α-cristobalite SiO2(101) with 4.9 single silanols per nm², band of the antisymmetric deformation of CH3 bonded to O (6 modes per cell) at the reacting site before the step O-Hf(OMe)3* + H2O → O-Hf(OH)(OMe)2* + MeOH (earlier: Hf(OMe)4 monomer binds at O-H and loses OMe as MeOH), 1.6 nm² cell
functional: GGA-PBEsol
remark: not checked against measurements
integrated IR absorption intensity per cell, polarised along the surface normal: 6.3 km/mol

β-Si3N4(0001) with 6.0 NH2/nm² and 6.0 NH/nm², band of the symmetric N-H stretch of NH2 bonded to Si (one mode per cell) at the reacting site after the step Ru(chd)(CO)3 → Ru(chd)(CO)2* + CO (chd = 1,3-cyclohexadiene), 1.5 nm² cell
functional: rev-vdW-DF2
remark: not checked against measurements; the product may have lower forms
integrated IR absorption intensity per cell, polarised along the surface normal: 2.1 km/mol

amorphous InGaZnO4 surface carrying 6.9 × 10¹⁴ OH/cm², band of the O-H stretch of OH bonded to two Zn (one mode per cell) at the reacting site before the step O-H* + SiH3(NiPr2) → O-SiH3* + HNiPr2, 1.2 nm² cell
functional: GGA-PBEsol
remark: not checked against measurements; one small patch, and a learned potential made the glass
integrated IR absorption intensity per cell, polarised along the surface normal: 15 km/mol

clean Ru(0001), band of the scissor of CH2 bonded to C and Zn (one mode per cell) at the reacting site after the step ZnEt2 → ZnEt* + Et*, 1.0 nm² cell
functional: r2SCAN+rVV10
remark: not checked against measurements; the product may have lower forms
integrated IR absorption intensity per cell, polarised along the surface normal: 0.3 km/mol

H/Si(110) (H-capped everywhere but the reacting site), band of the Si-H stretch of SiH bonded to three Si (4 modes per cell) at the reacting site after the step GeCl4(g) → GeCl3* + Cl* (at two bonded surface atoms (bare Si and bare Si)), 1.3 nm² cell
functional: rev-vdW-DF2
remark: not checked against measurements; the product may have lower forms
integrated IR absorption intensity per cell, polarised along the surface normal: 11 km/mol

clean monoclinic HfO2(-111) surface, band of the symmetric Si-C stretch of CH3 bonded to Si (one mode per cell) at the reacting site after the step SiMe2(NMe2)2 → SiMe2(NMe2)* + NMe2*, 1.3 nm² cell
functional: rev-vdW-DF2
remark: not checked against measurements; the product may have lower forms
integrated IR absorption intensity per cell, polarised along the surface normal: 0.8 km/mol